Simulation summary

Ir3CuGa6(01-12) surface [P3m1] by r²SCAN -> surface formation energy 1.14 J/m2
Pt3GaGe5(101) surface [Imm2] by r²SCAN -> surface formation energy 0.71 J/m2
SrCuAl3(001) surface [I4mm] by r²SCAN -> surface formation energy 1.16 J/m2
LaRhGe3 [Pm-3n], (110) surface by r²SCAN -> surface formation energy 0.91 J/m2
BeSnAs2(320) surface [Pna2_1] by r²SCAN (remark: perhaps lowered by a distortion) -> surface formation energy 0.81 J/m2
BaSr3Ti4O12(112) surface [Im-3m] by r²SCAN+rVV10 -> surface formation energy 1.43 J/m2
SrIr2O6(10-11) surface [P-31m] by r²SCAN -> surface formation energy 0.87 J/m2
ditungsten trinitride (W2N3) [P6_3/mcm], (0001) face by r²SCAN -> surface formation energy 2.62 J/m2
Ni2GeAs(10-11) surface [P-6m2], spin-restricted by DFT-LDA -> surface formation energy 1.33 J/m2
YZnAsS(10-14) surface [R3m] by r²SCAN+rVV10 -> surface formation energy 0.89 J/m2
type-I clathrate Ba4Pt3Si20(110) surface by r²SCAN -> surface formation energy 0.94 J/m2
KGaSe2(10-1) surface [C2/c] by r²SCAN+rVV10 -> surface formation energy 0.45 J/m2
CaPtSn(20-21) surface [P-62m] by r²SCAN -> surface formation energy 0.92 J/m2
LaNi2Ir3(0001) surface [P6/mmm], spin-restricted by r²SCAN -> surface formation energy 2.40 J/m2
AcHfN2(10-14) surface [R-3m] by r²SCAN -> surface formation energy 0.91 J/m2
Zr4Ni4SnGe3(100) surface [P-43m], spin-restricted by r²SCAN+rVV10 (remark: may be polar) -> surface formation energy 2.30 J/m2